Mg$_2$TaPd$_8$ (C2/m) | DFT (r2SCAN) | minimum Mg–Pd interatomic distance: 2.67 Å | minimum Ta–Pd interatomic distance: 2.71 Å | nearest-neighbour Pd–Pd distance: 2.73 Å
Li$_4$NAt (Pbcm) | DFT (r2SCAN) | minimum Li–N interatomic distance: 1.89 Å | minimum Li–At interatomic distance: 2.94 Å
Pd$_2$Au$_2$Zn (C2/m) | DFT (r2SCAN) | minimum Pd–Zn interatomic distance: 2.73 Å | minimum Au–Zn interatomic distance: 2.77 Å | nearest-neighbour Au–Au distance: 2.80 Å
NiGe2P3 (Imm2) | DFT (r2SCAN) | minimum Ni–P interatomic distance: 2.17 Å | minimum Ge–P interatomic distance: 2.34 Å
Sc$_8$PtGa$_2$ (C2/m) | DFT (r2SCAN) | minimum Sc–Pt interatomic distance: 2.73 Å | minimum Sc–Ga interatomic distance: 2.80 Å
Ba$_3$Pu$_2$MoO$_9$ (Pc) | r2SCAN+U | minimum Mo–O interatomic distance: 2.02 Å | minimum Pu–O interatomic distance: 2.20 Å | minimum Ba–O interatomic distance: 2.79 Å
MnScInS3 (Pnma) | DFT (r2SCAN) | minimum Mn–S interatomic distance: 2.38 Å | minimum Sc–S interatomic distance: 2.53 Å | minimum In–S interatomic distance: 2.69 Å
Mg$_4$NbPt$_5$ (P4/mmm) | DFT (r2SCAN) | minimum Mg–Pt interatomic distance: 2.72 Å | minimum Nb–Pt interatomic distance: 2.81 Å
TiFeNiGa (F$\bar{4}$3m) | DFT (r2SCAN) | minimum Fe–Ga interatomic distance: 2.53 Å | minimum Ti–Fe interatomic distance: 2.53 Å | minimum Ti–Ni interatomic distance: 2.53 Å
natrotantite (Na$_2$Ta$_4$O$_{11}$) | DFT (r2SCAN) | minimum Ta–O interatomic distance: 1.96 Å | minimum Na–O interatomic distance: 2.45 Å
Ca$_2$Pd$_4$ZnSi$_3$ (P$\bar{4}$m2) | DFT (r2SCAN) | minimum Pd–Si interatomic distance: 2.37 Å | minimum Pd–Zn interatomic distance: 2.49 Å | minimum Ca–Pd interatomic distance: 3.21 Å
Sr$_2$PdCu$_4$Sb$_3$ (P$\bar{4}$m2) | DFT (r2SCAN) | minimum Cu–Sb interatomic distance: 2.57 Å | minimum Pd–Cu interatomic distance: 2.60 Å | minimum Sr–Sb interatomic distance: 3.38 Å
C$_8$H$_{14}$F$_2$O$_5$ (P$\bar{1}$) | r2SCAN+rVV10 | minimum H–O interatomic distance: 0.98 Å | minimum C–H interatomic distance: 1.09 Å | minimum C–F interatomic distance: 1.36 Å | minimum C–O interatomic distance: 1.37 Å
Cs$_2$La$_2$PaS$_6$ (C2/m) | r2SCAN+rVV10 | minimum Pa–S interatomic distance: 2.74 Å | minimum La–S interatomic distance: 2.89 Å | minimum Cs–S interatomic distance: 3.52 Å
BaTaO$_2$N (P4mm) | DFT (r2SCAN) | minimum Ta–N interatomic distance: 1.84 Å | minimum Ta–O interatomic distance: 2.04 Å | minimum Ba–O interatomic distance: 2.84 Å
Ba$_2$Pd$_3$As$_3$ (Immm) | DFT (r2SCAN) | minimum Pd–As interatomic distance: 2.53 Å | minimum Ba–Pd interatomic distance: 3.33 Å | minimum Ba–As interatomic distance: 3.39 Å